Simulation summary

HSE06-D3(BJ)//r2SCAN+rVV10 gives the ligand transfer F* + NbCl5 → Cl* + NbFCl4, which hands Cl to a top Al atom (originally bonded to 5 F) on α-AlF<sub>3</sub>(01-12) at its fivefold-coordinated site (surface unit cell of 1.92 nm²) (remark: not checked against measurements; the ligand ends on another atom) a ΔE<sub>rxn</sub> from the most strongly bound state found to the separated products of 2.07 eV.
HSE06 on r2SCAN geometries gives a Zn atom (bonded to 4 O at 1.92 to 2.02 Å) in a-GaZnO (Ga:Zn = 1:5) (defect-free, melt-quenched sample 3) (remark: such values missed their lab check; a learned potential made the glass) a ⁶⁷Zn quadrupole coupling constant (C_Q) of 19.9 MHz.
B2GP-PLYP-D3(BJ)//ωB97X-D3(BJ) gives the gas-phase dissociative ionization e⁻ + GaCl(NMe2) → GaCl + NMe2⁺ (rearranged) + 2 e⁻ (remark: not checked against measurements) a thermochemical threshold at 0 K of 6.65 eV.
PBEsol ΔSCF on r2SCAN geometries predicts that the Y<sub>Hf</sub>-S<sub>O</sub> associate in monoclinic HfO<sub>2</sub> (space group P2<sub>1</sub>/c, No. 14) (charge +3, on the O site with 3 Hf at 2.04 to 2.14 Å, atom: O with 1 S at 1.73 Å, 2 Hf at 2.17 to 2.34 Å and 1 Y at 2.28 Å, 1.7 Å from the defect) (remark: such values missed their lab check) has an O 1s BE shift referenced to the same crystallographic site in the pristine host of 2.05 eV and an O 1s core-level binding energy shift relative to the average over O sites in the perfect crystal of 1.81 eV.
HSE predicts that interstitial Ta in alpha-Al2O3 (space group R-3c) (net spin 0 μB at charge +3 and 1 μB at charge +2, in a metastable form at charge +2) (remark: one charge is never the lowest (negative U); it has rearranged away from the named sites; such values missed their lab check) has an emission FWHM at 0 K for electron capture in charge state +3 of 0.66 eV and a PL band width W(0 K) for hole capture by the +2 state of 0.69 eV.
r²SCAN predicts that a Janus monolayer of SnS-type Sn<sub>2</sub>SSe with the SnS half above and the SnSe half below (structure relaxed starting from a polar configuration) (remark: not checked against measurements) has an effective charge per metal atom averaged over the polar displacement of 4.3 e.
HSE06 at r2SCAN's lattice gives F on O's site next to Sn on Si's site in alpha-quartz SiO2 (space group P3221) (charge 0, C1 symmetry, local vibrational mode: the only one, mainly a stretch of Si-F, in a phonon gap) (remark: its lab check passed, but had no case like this) a ν<sub>harm</sub> of 947 cm^-1.
r2SCAN-D4//ωB97X-D3(BJ) predicts that the gas-phase ion-pair formation e⁻ + MoCl2(NCMe)2 → MoCl(NCMe)2⁺ (rearranged) + Cl⁻ + e⁻ (NCMe: acetonitrile) (remark: not checked against measurements) has a thermochemical threshold at 0 K of 6.10 eV.
LAK on r2SCAN geometries gives an O atom (neighbours Ga at 1.87 Å (which has 4 O), Ga at 1.90 Å (5 O), Ga at 1.91 Å (3 O); 4.31 Å from the defect) at an O vacancy holding one H (charge 0; as H on metal; the missing O was bonded to 2 Ga and 2 Zn; nearest metals Zn at 1.9 Å, Ga at 2.0 Å, Zn at 2.4 Å, Ga at 2.4 Å and Zn at 3.4 Å) in amorphous Ga-Zn oxide (Ga:Zn = 2:1) (remark: not checked against measurements; a learned potential made the glass; it may ionize in a larger cell; this form is never the stable one in HSE06) an isotropic ¹⁷O hyperfine constant a<sub>iso</sub> of -127 MHz, a smallest-magnitude principal value of the ¹⁷O hyperfine tensor of -113 MHz, a ¹⁷O hyperfine principal value (intermediate in magnitude) of -113 MHz and a ¹⁷O hyperfine principal value (largest in magnitude) of -154 MHz.
rev-vdW-DF2 predicts that cyclo[CH<sub>2</sub>CH<sub>2</sub>CHCHCH] on Al/Cu-terminated (101)-oriented theta-CuAl<sub>2</sub> has a shortest interfacial C–Cu bond, adsorbate C to surface Cu of 2.37 Å, a shortest interfacial C–Al bond, adsorbate C to surface Al of 2.03 Å and a longest C-C bond length in the adsorbate of 1.55 Å.
r2SCAN+rVV10 gives a wurtzite-phase GaN(0001) capacitor with SrO-terminated SrVO<sub>3</sub>(001) top and bottom electrodes shorted together (8 cation planes thick, cubic perovskite SrVO3 strained to fit the film, abrupt single-domain model, at the interface that the polarization points away from) (remark: not checked against measurements; an electrode reconstructed) a 2D density of N(film)···Sr(electrode) close contacts of 16.0 per nm², a closest N(film)···Sr(electrode) contact of 2.54 Å, an average N(film)–Sr(electrode) contact distance of 2.67 Å, a 2D density of Ga(film)···Sr(electrode) close contacts of 18.3 per nm², a closest Ga(film)···Sr(electrode) contact of 2.95 Å and an average Ga(film)–Sr(electrode) contact distance of 3.32 Å.
transition-state theory with Eckart tunneling on PBE0-D3(BJ)//ωB97X-D3(BJ) predicts that the gas-phase ligand exchange TiF4 + SnCl4 → TiClF3 + SnCl3F (remark: not checked against measurements) has a log10 rate constant (cm3 molecule-1 s-1, 100 °C, high-P limit) of -19.1, a log10 rate constant (cm3 molecule-1 s-1, 200 °C, high-P limit) of -18.0, a log10 rate constant (cm3 molecule-1 s-1, 300 °C, high-P limit) of -17.3 and a log10 rate constant (cm3 molecule-1 s-1, 400 °C, high-P limit) of -16.8.
rev-vdW-DF2 predicts that RhCl(CO)<sub>2</sub>(ads) → RhCl(CO)(ads) + CO(ads) on Rh(100) (remark: it probably has a faster way to split) has a breaking Rh-C bond distance at the TS of 2.43 Å, an imaginary frequency of the transition state (magnitude, rigid slab) of 127 cm^-1, a net adsorbate charge at the transition state from Bader analysis of -0.56 e and a zero-point energy correction to the forward activation energy of -0.01 eV.
HSE gives the Ga_Si defect near the interface of Si<sub>3</sub>N<sub>4</sub> with the polar faces of GaN (GaN(0001)/a-Si<sub>3</sub>N<sub>4</sub>, Ga face, interface 1, 5.6 Å into a-Si<sub>3</sub>N<sub>4</sub>, site coordinated by 4 N) (remark: one site in one model; this method missed its lab check) an A<sub>iso</sub>(14N) of the atom with the highest spin population, q = 0 of 62.0 MHz.
HSE06 on r2SCAN+rVV10 geometries predicts that polar orthorhombic (Pca21) ZrO2 with Ga on 6.25% of the cation sites and compensating vacancies on 1.56% of the O sites ((001) film at -1% biaxial strain, one quasi-random Zr30Ga2O63 cell, uniform polarization reversal with the polar and spacer layers swapping roles) has a calculated bandgap energy (at the transition state) of 5.11 eV.
r²SCAN predicts that Sb substituting for Si at the coincidence interface of tetragonal MoSi2(110) with N-terminated WC-type TaN(0001) (substituting on the most compressed Si site, one solute atom per 0.71 nm², matched at 4:9 surface cells, rotated by 0.1°, TaN strained by 2.8% and 2.5%) (remark: not checked against measurements; an idealized interface, with no sites tried inside the TaN) has an energy of the segregated solute minus that of the solute on a substitutional site in bulk MoSi<sub>2</sub> of 0.22 eV.
r²SCAN gives an O atom (bonded to 3 Ga at 1.81 to 2.09 Å) in amorphous Ga2O3 (defect-free, quenched sample 8) (remark: such values missed their lab check; a learned potential made the glass) a nuclear quadrupole coupling constant C_Q of ¹⁷O of -5.49 MHz and an electric field gradient asymmetry parameter of 0.60.
PBE0-D3(BJ)//ωB97X-D3(BJ) predicts that loss of the hfac ligand from gas-phase BCl<sub>2</sub>(hfac) to give BCl<sub>2</sub> (hfac: hexafluoroacetylacetonato) (remark: not checked against measurements) has a D_0 of 5.40 eV.
ωB97X-D3(BJ) gives the gas-phase oxidative addition RhCp(CO) + HF → RhHCpF(CO) a F–H distance in the product (broken bond) of 2.39 Å, a MBO(F···H) for the cleaved bond in the product of 0.00, a newly formed Rh–F bond distance in the product of 1.97 Å, a Rh-F Mayer BO (bond formed, product) of 0.67, a newly formed Rh–H bond distance in the product of 1.53 Å and a Rh-H Mayer BO (bond formed, product) of 0.87.
r2SCAN+rVV10 gives a gain peak (mostly the scissor of PH2 bonded to Si) in the infrared difference spectrum (after less before, reacting groups only, field normal to the surface, 20 cm-1 line width) of the step PH3(g) → PH2* + H* (at the two atoms of one dimer (bare Si and bare Si)) on clean Si<sub>0.25</sub>Ge<sub>0.75</sub>(001)-(2×1) surface (2.5 nm² supercell) (remark: the product may have lower forms) a ν̃_harm of 1072 cm^-1.
HSE06 on r2SCAN+rVV10 geometries predicts that Al<sub>0.75</sub>Sc<sub>0.25</sub>N (wurtzite), Ca content 4.17% and Si content 4.17% of cation sites (zero stress, single Al<sub>32</sub>Sc<sub>12</sub>Si<sub>2</sub>Ca<sub>2</sub>N<sub>48</sub> SQS, lowest-energy unconstrained switching path found, 48 f.u. reversed) has a calculated bandgap energy (at the transition state) of 4.01 eV.
LAK on r2SCAN geometries predicts that a Zn atom (bonded to 4 O; 2.87 Å from the defect) at two interstitial H from a split H2 (charge 0; as one H on metal and a hydroxyl; the metals nearest to either H are Zn at 1.6 Å, Zn at 1.7 Å, Zn at 2.5 Å, Zn at 2.5 Å and In at 2.7 Å) in a-InZnO (In:Zn = 1:3) (remark: such values missed their lab check; a learned potential made the glass; includes a lasting rearrangement of the glass) has a ⁶⁷Zn quadrupole coupling constant (C_Q) of 23.5 MHz.
HSE06//r2SCAN+rVV10 predicts that the reaction H(surface) + 1/2 Cl2(g) → Cl(surface) + 1/2 H2(g) on 4H-SiC(0001) surface with every top-layer Si capped by one H, after 9.2 H per nm² are exchanged for Cl (surface unit cell of 0.98 nm²) (remark: r2SCAN+rVV10 missed its lab check on metals; a rebuilt layer, which a real surface needn't reach; on the hexagonally stacked one of this polytype's two terraces) has an avg. reaction energy, zero to current coverage of -1.38 eV.
ωB97M-V/SMD//B3LYP-D4 gives the second transition state in the aqueous cleavage of the Ge-O bond of Ge(OH)3-OH by acid hydrolysis with H3O⁺ (3 further explicit waters, etchant at 1 mol/L, associative path; at this point: Ge-O breaks and H transfer) a Wiberg bond order between the central Ge and the leaving O of 0.31, a partial charge on the central Ge from IAO population analysis of 1.75 e and a charge of the departing O atom in the intrinsic atomic orbital basis of -0.70 e.
r2SCAN on r2SCAN+rVV10 geometries gives a Si atom (in C4H13N2Si; bonded to H and 2 N, and to O of the surface) of the adsorbed product of the step O-H* + SiH(NMe2)3 → O-SiH(NMe2)2* + HNMe2 on hydroxylated (111) surface of bixbyite-type In<sub>2</sub>O<sub>3</sub> with a bridging OH coverage of 3.4 nm⁻² (surface concentration Γ = 0.56 nm⁻²) (remark: the product may have lower forms) a Bader atomic charge q(Si) in the electronic ground state of 3.00 e, a final-state Bader charge of Si, including the core-hole charge of 2.81 e and a Bader electron gain ΔN of the adsorbate in response to core ionization (overestimates the transferred charge) of 0.32.
r²SCAN gives O interstitial close to the Ge(001)/HfO<sub>2</sub> interface (5.9 Å into the amorphous HfO2 from interface 1, the upper (001) face of Ge against HfO2, bonded to 3 Hf + 1 O at charge 0, bonded to 3 Hf at charge -2) (remark: one site in one model; shallow levels aren't counted; includes a wider rearrangement of the stack; the defect moves or rebonds away from this site; its depth differs with its charge) a stable defect charge state q from VBM to CBM of Ge of -2 e.
ωB97M-V/C-PCM//B3LYP-D4 gives the cleavage of the Mo–O bond by HF in water for the MoO<sub>2</sub>(OH)-OMoO<sub>2</sub>OH cluster model of MoO<sub>3</sub> (plus 4 explicit H2O, etchant conc. 1 M, route beginning with attachment of the incoming group to the metal) (remark: this method missed its lab check; the metal has fewer neighbors than in many solids, so may react far more easily than its film; the metal may hold too few waters; ωB97M-V's barriers on metals are below measured ones; forms with a further bridge, which can be much lower, were left out) an effective activation Gibbs energy at 25 °C (maximum rise above the lowest preceding minimum, reactants included) of 53.7 kJ mol⁻¹ and a per-bond log10 TST rate (rate in s⁻¹) for 1 M etchant at T = 25 °C of 3.4.
HSE06 on r2SCAN geometries predicts that an O atom (bonded to 2 In and 2 Zn at 2.06 to 2.13 Å) in a-InZnO (In:Zn = 1:2) (defect-free, melt-quenched sample 6) (remark: such values missed their lab check; a learned potential made the glass) has a nuclear quadrupole coupling constant C_Q of ¹⁷O of 1.92 MHz.
HISS predicts that an interstitial O<sub>2</sub> molecule in 5:1:3 amorphous In-Ga-Zn oxide (ratio In:Ga:Zn) (mean for sites next to voids, Fermi energy at the conduction band edge, with respect to gaseous O<sub>2</sub>) (remark: a learned potential made the glass; not checked against measurements, and a related check on crystals missed; without dispersion) has an E<sub>f</sub> (q = 0) of 1.16 eV.
HSE06 on r2SCAN geometries predicts that a Zn atom (bonded to 4 O; 3.64 Å from the defect) at an O vacancy with one H 3.5 Å away (charge -1; as H on metal; the missing O was bonded to 1 In, 1 Ga and 1 Zn; the metals nearest to the vacant site are Zn at 1.7 Å, In at 1.9 Å, In at 2.4 Å, Zn at 3.3 Å and In at 3.4 Å) in amorphous In-Ga-Zn oxide (In:Ga:Zn = 2:1:2) (remark: such values missed their lab check; a learned potential made the glass; it may ionize in a larger cell; metals trap two of the electrons, and in HSE06 such forms are almost never as stable as charge +1) has a ⁶⁷Zn quadrupole coupling constant (C_Q) of 26.5 MHz.
r²SCAN gives Cd<sub>i</sub> diffusion in orthorhombic Si<sub>2</sub>Ti (space group Cmcm, No. 63) (a < c < b) (remark: not checked against measurements) a diffusion barrier along [100] of 1.37 eV, an E<sub>m</sub> in the (010) plane of 1.53 eV, an upper-bound activation energy for migration in three dimensions of 1.84 eV, a highest saddle-point energy along the Cd diffusion path relative to bulk Cd of 7.07 eV, an E<sub>int</sub> − E<sub>min</sub>, with E<sub>int</sub> for the true interstitial and E<sub>min</sub> for the lowest-energy form, on a host site of 1.03 eV and an interstitial migration energy E<sub>m</sub> along a path that never takes a substitutional site of 1.68 eV.
r2SCAN+rVV10//rev-vdW-DF2 predicts that the reaction MoO2F2* → MoOF2* + O* on Mo(110) precovered with 10.7 NH per nm² (1.12 nm² cell) (remark: the same calculation in rev-vdW-DF2 missed its lab check on clean surfaces' barriers; the barrier may be too high, as the path starts above the reactants' lowest state; the saddle has no imaginary mode on a rigid slab; the layer rearranges into a higher form than its reference, and a lower one may exist; the saddle is mainly another motion than the bond's breaking) has an apparent activation barrier, referenced to the gas-phase reactant of -2.38 eV.